Computed values

formula & system & functional & remark & result \\
\hline
Hf0.5Zr0.5O2:(Sc,V) in the polar Pca2₁ phase, on 9.38% and 9.38% of cation sites respectively & zero stress, single Hf13Zr13Sc3V3O64 SQS, homogeneous polarization switching via Pbcm, O ions crossing the cation planes & HSE06 on r²SCAN+rVV10 geometries & not checked against measurements & energy barrier for polarization reversal 151.8 meV per formula unit \\
wurtzite ZnO alloyed with Li and Y at 4.17% and 4.17% of the cation sites, respectively & no applied stress, one quasirandom Zn44Li2Y2O48 supercell, single-domain homogeneous reversal by way of the h-BN-type structure & GGA-PBEsol & not checked against measurements & energy barrier for polarization reversal 98.3 meV per formula unit; energy difference between the reversed and initial states at fixed dopant positions -0.1 meV per formula unit; half the switched polarization along c 82.1 μC/cm2 \\
polar orthorhombic (Pca21) Hf0.5Zr0.5O2 with Al on 6.25% of the cation sites and Cl on 3.12% of the anion sites & zero stress, single Hf15Zr15Al2O62Cl2 SQS, homogeneous polarization switching via Pbcm, O ions crossing the cation planes & r2SCAN meta-GGA & not checked against measurements & energy barrier for polarization reversal 149.5 meV per formula unit; energy difference between the reversed and initial states at fixed dopant positions 0.0 meV per formula unit; half the switched polarization along c 76.4 μC/cm2 \\
polar orthorhombic (Pca21) Hf0.5Zr0.5O2 & (101) film at -1% biaxial strain, one quasi-random Hf16Zr16O64 cell, uniform polarization reversal with the polar and spacer layers swapping roles & GGA-PBEsol & not checked against measurements & energy barrier for polarization reversal 58.5 meV per formula unit; half the switched polarization along c 56.7 μC/cm2 \\
polar orthorhombic (Pca21) ZrO2 with Lu on 6.25% of the cation sites and compensating vacancies on 1.56% of the O sites & (111) film at 0% biaxial strain, one quasi-random Zr30Lu2O63 cell, lowest unconstrained path found for polarization reversal in 32 formula units & GGA-PBEsol & not checked against measurements & energy barrier for polarization reversal 27.9 meV per formula unit \\
polar Pca2₁ ZrO2 containing In on 6.25% of cation sites together with compensating O-site vacancies on 1.56% of O sites & (111) film with ε_xx = ε_yy = -2% in the film plane, one Zr30In2O63 SQS supercell, homogeneous reversal, former spacer layers carrying the polarization afterwards and former polar layers acting as spacers & HSE06 on r²SCAN+rVV10 geometries & not checked against measurements & energy barrier for polarization reversal 25.2 meV per formula unit \\
polar o-phase ZrO2 (Pca2_1) doped with Sc on 6.25% of cation sites, with 1.56% of the O sites vacant for charge compensation and a further 3.12% vacant uncompensated & zero stress, single Zr30Sc2O61 SQS, homogeneous polarization switching via Pbcm, O ions crossing the cation planes & DFT-LDA & not checked against measurements & energy barrier for polarization reversal 119.1 meV per formula unit; energy difference between the reversed and initial states at fixed dopant positions 13.1 meV per formula unit; half the switched polarization along c 65.6 μC/cm2 \\
polar Pca2₁ HfO2 containing Nd on 6.25% of cation sites together with compensating O-site vacancies on 1.56% of O sites & (111) film with ε_xx = ε_yy = +2% in the film plane, one Hf30Nd2O63 SQS supercell, homogeneous reversal, former spacer layers carrying the polarization afterwards and former polar layers acting as spacers & GGA-PBEsol & not checked against measurements; another path to the same state is lower & energy barrier for polarization reversal 64.0 meV per formula unit \\
polar Pca2₁ Hf0.5Zr0.5O2 containing Ba on 3.12% of cation sites together with compensating O-site vacancies on 1.56% of O sites & (111)-oriented film at -3% biaxial strain, single Zr16Hf15BaO63 special quasirandom structure, lowest unconstrained polarization-switching path found for 32 formula units & GGA-PBEsol & not checked against measurements & energy barrier for polarization reversal 21.1 meV per formula unit \\
polar Pca2₁ HfO2 containing Mg on 6.25% of cation sites together with compensating O-site vacancies on 3.12% of O sites & (111)-oriented film at +2% biaxial strain, single Hf30Mg2O62 special quasirandom structure, lowest unconstrained polarization-switching path found for 32 formula units & r²SCAN+rVV10 & not checked against measurements & energy barrier for polarization reversal 23.7 meV per formula unit \\
wurtzite Al0.67Sc0.33N co-doped with Si on 4.17% of cation sites and C on 4.17% of anion sites & zero external stress, single Al30Sc16Si2C2N46 SQS cell, lowest-lying free (unconstrained) switching path found, 48-f.u. cell & r2SCAN meta-GGA & not checked against measurements & energy barrier for polarization reversal 64.7 meV per formula unit \\
polar orthorhombic (Pca21) HfO2 with Mg on 6.25% of the cation sites and Ta on 12.5% of the cation sites & stress-free, one quasi-random Hf26Ta4Mg2O64 cell, uniform polarization reversal with oxygen crossing the cation planes, through Pbcm & HSE06 on r²SCAN+rVV10 geometries & not checked against measurements & energy barrier for polarization reversal 196.8 meV per formula unit \\